{"formula": "(001)-oriented ordered Mg0.5Hg0.5O surface", "sg": "C2/c", "case": "10.7 Å film", "xc": "HISS", "E_vac − E_CBM [eV]": 2.6}
{"formula": "(001)-oriented Pd3CuZn surface", "sg": "Cmcm", "case": "6.1 Å film", "xc": "HISS", "average DOS within approximately ±0.2 eV of the Fermi level [states/eV per atom]": 0.199}
{"formula": "Fe2Pd6Cu", "sg": "Fmmm", "xc": "EAM (force field)", "lowest optical phonon frequency at Γ (imaginary shown as negative) [cm⁻¹]": 102.1}
{"formula": "ordered Rb0.5Li0.5Cl", "sg": "P4/nmm", "xc": "evGW0@r²SCAN", "computed max. energy gap near EF [eV]": 7.996, "computed E_gap (HOMO-LUMO) [eV]": 7.996}
{"formula": "chalcopyrite CuAlS2", "sg": "I-42d", "case": "Hf_{Al}, 1 in 10", "experiment": "undoped CuAlS2 (chalcopyrite, I-42d): band gap 3.49 eV (direct)", "xc": "PBEsol", "computed max. energy gap near EF [eV]": 1.617, "computed E_gap (HOMO-LUMO) [eV]": 0.047}
{"formula": "Sc5Ni2Sn", "sg": "Fmmm", "case": "neutral Sc vacancy (3-fold site), 32-atom cell", "xc": "HSE06", "average DOS within approximately ±0.4 eV of the Fermi level [states/eV per atom]": 0.753}
{"formula": "TaNb2WS8", "sg": "R3m", "case": "V_{S}^{0} (site 6 of 8), 36-atom cell", "xc": "rVV10", "average DOS within approximately ±0.4 eV of the Fermi level [states/eV per atom]": 0.515}
{"formula": "VPd2Cu", "case": "(110)-cut slab, about 8 Å thick", "xc": "PBEsol", "average DOS within approximately ±0.2 eV of the Fermi level [states/eV per atom]": 0.915}
{"formula": "La4B2O3N2", "sg": "Cm", "xc": "SevenNet-l3i5 (machine-learned potential)", "S-wave velocity of the polycrystalline material [km/s]": 2.647, "ΘD (elastic) [K]": 361.9}
{"formula": "ordered Cd0.75Hg0.25Se0.5Te0.5", "sg": "Amm2", "xc": "HSE06", "computed max. energy gap near EF [eV]": 0.842, "computed E_gap (HOMO-LUMO) [eV]": 0.842}
{"formula": "(101)-oriented Fe2Si surface", "sg": "P4/mmm", "case": "10.5 Å film", "xc": "r²SCAN", "average DOS within approximately ±0.2 eV of the Fermi level [states/eV per atom]": 0.625, "spin polarisation near the Fermi level [%]": -25.80, "largest atomic spin magnetic moment [μ_B]": 2.900}
{"formula": "(101)-oriented ordered Li2S0.5Se0.5 surface", "sg": "P4/mmm", "case": "6.7 Å film", "xc": "LDA", "computed Eg (direct) [eV]": 3.218}
{"formula": "(0001)-oriented CmCl3 surface", "sg": "P63/m", "case": "10.3 Å film", "xc": "optPBE-vdW", "largest atomic spin magnetic moment [μ_B]": 6.755}
{"formula": "SrPbCdO2Cl2", "sg": "Cm", "case": "V_{Cd}^{0}, 28-atom cell", "xc": "r²SCAN", "total spin magnetic moment of the cell [μ_B]": 2, "largest atomic spin magnetic moment [μ_B]": 0.571}
{"formula": "ScPb2BiO6", "sg": "P21/c", "case": "V_{Pb}^{0}, 40-atom cell", "xc": "HSE06", "computed max. energy gap near EF [eV]": 1.513, "computed E_gap (HOMO-LUMO) [eV]": 1.513}
{"formula": "(100)-oriented PbCdSnTe3 surface", "sg": "Imm2", "case": "4.4 Å film", "xc": "LDA", "IP [eV]": 4.7}
{"formula": "(010)-oriented Y6RuRh5 surface", "sg": "Cmmm", "case": "21.5 Å film", "xc": "PBEsol", "work function φ [eV]": 3.7}
{"formula": "Zr5ZnPb3", "sg": "P63/mcm", "xc": "r²SCAN", "ΔEf [eV/atom]": -0.4}
{"formula": "Ca6Sn2NF", "sg": "Fm-3m", "case": "Ca_{i}^{0}, 30-atom cell", "xc": "MS-B86bl", "remark": "doubtful: the moment doesn't fit the electron count, so bands are partly filled on this k-mesh", "total spin magnetic moment of the cell [μ_B]": 1.557, "largest atomic spin magnetic moment [μ_B]": 0.172}
{"formula": "YZr2Zn9", "sg": "C2/m", "case": "Ta_{Zr}, 1 in 6", "xc": "r²SCAN+SOC", "average DOS within approximately ±0.4 eV of the Fermi level [states/eV per atom]": 0.599}
{"formula": "(100)-oriented Fe3Ir8 surface", "sg": "C2/m", "case": "4.1 Å film", "xc": "HISS", "computed bandgap energy [eV]": 0.0}
{"formula": "Sn4AsSeS2", "sg": "P2/m", "case": "I_{S} (site 1 of 2), 1 in 8", "xc": "r²SCAN", "average DOS within approximately ±0.4 eV of the Fermi level [states/eV per atom]": 0.290}
{"formula": "HfSHBr", "case": "In_{Hf} in a sheet, 1 in 9", "xc": "r²SCAN", "unit-cell parameter a [Å]": 3.546, "vertical height h between the lowest and highest atoms [Å]": 3.720, "average bond length at the dopant site (3 nearest neighbors) [Å]": 2.396, "change in the in-plane area per atom [%]": 1.327}
{"formula": "Zn3SSe2", "sg": "I-4m2", "case": "(100) surface, 7.8 Å film", "xc": "r²SCAN+D4", "E_vac − E_CBM [eV]": 3.6}
{"formula": "(110)-oriented MnFeNiGa surface", "sg": "F-43m", "case": "8.0 Å film", "xc": "TM", "remark": "doubtful", "work function φ [eV]": 4.7}
{"formula": "(010)-oriented Ba2HfOS3 surface", "sg": "Immm", "case": "10.0 Å film", "xc": "r²SCAN+D3(BJ)", "E_vac − E_CBM [eV]": 2.4}
{"formula": "Ca3STe2", "sg": "P63/mmc", "case": "(10-10) surface, 3.7 Å film", "xc": "sX-LDA", "E_vac − E_CBM [eV]": 3.1}
{"formula": "Nb2PtAl3", "sg": "R-3m", "xc": "vdW-DF3-opt2", "average DOS within approximately ±0.4 eV of the Fermi level [states/eV per atom]": 0.520}
{"formula": "FrICl2", "sg": "R-3m", "case": "(10-10) surface, 10.9 Å film", "xc": "LAK", "E_vac − E_CBM [eV]": 3.4}
{"formula": "Mg2Pt", "sg": "I4/mcm", "case": "Tl_{Mg}, 1 in 16", "xc": "HSEsol", "average DOS within approximately ±0.4 eV of the Fermi level [states/eV per atom]": 0.274}
{"formula": "(100)-oriented Nb2MoGa2 surface", "sg": "P4/mbm", "case": "6.7 Å film", "xc": "r²SCAN+SOC", "average DOS within approximately ±0.2 eV of the Fermi level [states/eV per atom]": 0.823}
{"formula": "BaAg2GeSSe3", "sg": "P1", "xc": "PBEsol", "computed E_gap (HOMO-LUMO) [eV]": 0.094}